Calculated properties

At the r²SCAN+D4 level, LiCuTe (P4/nmm) shows a formation energy per atom of -0.6 eV atom⁻¹.